First-principles data

r2SCAN-D4//PBE0-D3(BJ) predicts that gaseous IrCl3 (10 Pa in 100 Pa of N2) (remark: not checked against measurements; an entropy counts only the lowest spin's states; a ground state's spin is unsure) has a common logarithm of the equilibrium monomer content at 100 °C, as a fraction of formula units of -9.1, a common logarithm of the equilibrium monomer content at 200 °C, as a fraction of formula units of -5.6, a common logarithm of the equilibrium monomer content at 300 °C, as a fraction of formula units of -3.3 and a common logarithm of the equilibrium monomer content at 400 °C, as a fraction of formula units of -1.8.